[r2SCAN] cubic La2O3 (space group Ia-3) (remark: doubtful: it includes the strain energy of another functional's geometry): formation energy = -3.75 eV/atom; vs measured: La2O3 (A-type, P-3m1): formation enthalpy -1793.7 kJ/mol (298 K)
[r2SCAN-L] GaInAs2 (space group Pmc21), (110) surface, 10.7 Å film: electron affinity = 4.02 eV
[WC] Al2Ti3 (space group R-3m): density of states within about 0.4 eV of the Fermi level = 0.922 states/eV per atom, spin polarisation near the Fermi level = -1.03 %, largest spin moment on one atom = 0.520 μB
[HSE06] SnCa3Se4, film, in (110) orientation,, ~12 Å thick ({100} of the parent cubic lattice), outermost Ca replaced by Mg: ionization energy = 4.93 eV
[r2SCAN] InAg2Sr2, film, in (101) orientation,, ca. 9 Å thick, in the ordered crystal's own setting, outermost Sr sites occupied by Na (remark: doubtful): density of states within about 0.2 eV of the Fermi level = 0.612 states/eV per atom
[r2SCAN+rVV10] CaMgSc2Zn4 (space group R-3m), (10-10) surface, 6.8 Å film: surface energy = 1.32 J/m2
[BEEF-vdW] Bi2AuSr, film, in (100) orientation,, ca. 7 Å thick, in the ordered crystal's own setting, outermost Sr sites occupied by Ca: theoretical band gap = 0.00 eV
[r2SCAN] Pt2W (space group Immm), (010) face, 9.9 Å thick film: surface energy = 3.13 J/m2
[r2SCAN] AuRbBr4 (space group P21/c), (001) face, 13.1 Å thick film: electron affinity = 5.36 eV
[HSE06] Ga2YLa (space group P4/mmm), (110) face, 5.1 Å thick film (remark: doubtful: it includes the strain energy of another functional's geometry): surface energy = 0.97 J/m2
[HSE06] Sc4TiSb5, (001) film, about 14 Å thick ({100} on the underlying cubic axes), with Zr for the outermost Sc: theoretical band gap = 0.00 eV
[PET-OMat-S (machine-learned potential)] Ni7Pt3 (space group C2/m): formation energy = -0.08 eV/atom; vs measured: Pt0.3Ni0.7 (alloy, Fm-3m): formation enthalpy -7.811 kJ/mol (298 K, solid solution, from solid Pt and Ni)